Computed values

monoclinic GaAuAg2F6(010) in C2/m, monoclinic, 8.5 Å thin film
functional: DFT-r2SCAN
E_vac − E_CBM: 4.86 eV